AuAs2P (space group I-42d), (102) surface by r2SCAN+rVV10 -> surface energy 0.45 J m⁻²
SrY2Te4 (space group C2/m) by r2SCAN+rVV10 -> formation energy from the elements -1.78 eV/atom